DFT results

AgCuAl2S4 in I-4, (101) surface | r2SCAN | surface energy γ: 0.54 J m⁻²
monoclinic Mg7In5 in C2/m, no. 12, (311) surface | r2SCAN | workfunction: 3.87 eV
K2Cr3Te6 in C2/m | r2SCAN+rVV10 | theoretical density: 4.95 g/cm^3 | ΔE vs. competing phases: 4 meV atom⁻¹ | cohesive energy (E_coh): 3.25 eV atom⁻¹ | DOS at the Fermi level: 0.18 per eV per atom
tetragonal Ti5Tc3 in P4/mmm, no. 123 | r2SCAN | charge-current spin polarization Pj (majority spin positive): 17 % | smallest unscreened plasma frequency for any polarisation direction: 2.78 eV | maximum plasma frequency over all directions: 4.33 eV | ρ × λ: 13.3 10⁻¹⁶ Ω m² | minimum ρλ over the transport axes: 10.7 10⁻¹⁶ Ω m² | (ρλ)_max (worst axis): 26.2 10⁻¹⁶ Ω m²
olivine-type Ca2SiSe4 | r2SCAN | lattice thermal conductivity along the most conductive direction at 300 K (BTE, r2SCAN): 3.10 W/(m·K) | r2SCAN isotope effect P = (κ_pure − κ_nat)/κ_nat on the lattice thermal conductivity at 300 K: 2.44 %
Mg2Si in Fm-3m | a thermal average over PBEsol's bands (fitted to HSE06's) | n-type conductivity effective mass from HSE06 bands: 0.276 m_0
rhombohedral Ba2NF in R-3m, no. 166 | G0W0 from r2SCAN (with r2SCAN's spin-orbit coupling added) | computed lowest direct G₀W₀ quasiparticle gap including SOC: 2.18 eV | computed Eg,dir − Eg (G0W0+SOC): 0.00 eV
Cu2BeGeTe4 in I-4, temperature: 300, mass of: Be, mass: 65.4 | Boltzmann equation in r2SCAN, with Be's mass set to 65.4 | orientation-averaged phonon thermal conductivity at 300 K from the Boltzmann transport equation using r²SCAN and a modified mass for one element: 11.19 W/(m·K) | largest principal value of the r2SCAN BTE lattice thermal conductivity tensor at 300 K with the mass of one element artificially altered: 11.43 W/(m·K) | minimum over directions of the lattice thermal conductivity κl at 300 K from r2SCAN Boltzmann transport with mass substitution on one element: 10.71 W/(m·K) | κL,max/κL,min at 300 K (r²SCAN, BTE, mass of one element modified): 1.07 | direction-averaged κL at 300 K without isotope scattering (r2SCAN phonon BTE, modified atomic mass for one element): 11.46 W/(m·K) | average frequency-normalised phonon broadening at 300 K from Boltzmann transport in r2SCAN with a modified mass for one element: 0.93 %
orthorhombic SrSbF5 in Pbcm, no. 57 | r2SCAN+rVV10 | B0: 46 GPa
hexagonal LaAuO2 in P6_3/mmc, no. 194 | r2SCAN | volume per atom: 19.4 Å³/atom
monoclinic Mn2VO5 in C2/c, no. 15 | HSE06 | computed bandgap energy: 1.56 eV
monoclinic Li4Sr2MgGe2N6 in C2/m, no. 12 | r2SCAN | G-modulus: 69 GPa | Young modulus: 165 GPa
tetragonal ordered Ge0.25Si0.75 in P-4m2, no. 115 | r2SCAN | computed Kane energy at the minimum direct band gap: 0.21 eV
hexagonal Ta2Ni3Si in P6_3/mmc, no. 194, (20-23) surface | r2SCAN | surface energy γ: 2.82 J m⁻²
Sr5Mo2N7 in P-1 | r2SCAN | static εr: 14.4
B2 MnNi in Pm-3m, no. 221, (111) surface | r2SCAN | surface energy γ: 2.27 J m⁻²
tetragonal Ni4Al in I4/m, no. 87, compare: mixture | PBEsol against the same mixture relaxed again | E(compound) − E(competing-phase mixture) in PBEsol: 30 meV atom⁻¹
columbite-type magnesium metavanadate | AMSET without the carriers' screening of phonons (r2SCAN's bands fitted to HSE06's, with spin-orbit coupling) | μe (AMSET, 900 K): 0.0 cm²/(V s) | (S²σ)_max (n-type, T = 900 K, AMSET): 1.1 μW/(cm K²) | S (AMSET, ne = 10¹⁹ cm⁻³, T = 900 K): -628 μV/K | ZT at optimal n-type doping (T = 900 K, assumed κL): 0.10 | electron drift mobility along the second-best axis at T = 900 K from AMSET: 0.0 cm²/(V s) | inverse electron lifetime due to polar phonons in the impurity-free crystal at 900 K: 936.9 per ps
rhombohedral CaRh3Ge7 in R-3c, no. 167, (01-12) surface | r2SCAN+rVV10 | workfunction: 3.67 eV
Hf2PtCu in Fm-3m | r2SCAN | B0: 167 GPa
orthorhombic ThAl4Si2 in Cmmm, no. 65, (130) surface | r2SCAN | workfunction: 4.04 eV
tetragonal Mg2ZrSn in P4/mmm, no. 123 | r2SCAN+rVV10 | E_f: -0.33 eV atom⁻¹
SrV3O8 in C2/m | r2SCAN+U | theoretical density: 3.62 g/cm^3 | ΔE vs. competing phases: 10 meV atom⁻¹
LiMnVO4 in Cmcm | r2SCAN+U, with HSE06's ε∞ | static εr: 10.4
NiCo3O6 in P2/m | r2SCAN | highest magnetic moment on any atom: 1.35 Bohr magnetons | μ0M: 0.13 T | magnitude of the spin polarization at the Fermi level: 100 % | FM stabilisation energy against the most favourable competing order: -13 meV per magnetic atom
Ta3NbC4 in Cmmm | the bands' velocities (r2SCAN, with PBEsol's spin-orbit correction) | unscreened free-carrier plasma energy (r2SCAN meta-GGA, any SOC correction included): 7.36 eV
orthorhombic ScSI in Pmmn, no. 59 | AMSET without the carriers' screening of phonons (r2SCAN's bands fitted to HSE06's, with spin-orbit coupling) | μe (AMSET, 600 K): 2 cm²/(V s) | (S²σ)_max (n-type, T = 600 K, AMSET): 12.2 μW/(cm K²) | S (AMSET, ne = 10¹⁹ cm⁻³, T = 600 K): -608 μV/K | ZT at optimal n-type doping (T = 600 K, assumed κL): 0.57 | electron drift mobility along the second-best axis at T = 600 K from AMSET: 1 cm²/(V s) | inverse electron lifetime due to polar phonons in the impurity-free crystal at 600 K: 439.1 per ps
rhombohedral BaMg2(AsO4)2 in R-3, no. 148 | r2SCAN | volume per atom: 13.0 Å³/atom
KNb5Te8 in C2/m, (20-1) surface | r2SCAN+rVV10 | workfunction: 3.21 eV
orthorhombic Pb3GeS4 in Pmn2_1, no. 31, (010) surface | r2SCAN+rVV10 | surface energy γ: 0.32 J m⁻²
trigonal Pd25Ge9 in P-3, no. 147 | r2SCAN+rVV10 | G-modulus: 40 GPa | Young modulus: 111 GPa
Ti2NbO6 in P-31m | r2SCAN+rVV10 | unscreened plasma frequency along a: 1.45 eV | plasma frequency ωp along b: 1.45 eV | c-axis plasma frequency: 2.32 eV | maximum plasma frequency over all directions: 2.32 eV